DFT results

OFR2 gives B1 scandium mononitride (+3% biaxial strain in the (110) plane) a density of states within about 0.2 eV of the Fermi level of 0.014 states/eV per atom, an energy relative to the unstrained cell of 28.75 meV/atom and a mean in-plane stress, positive in tension of 13.43 GPa.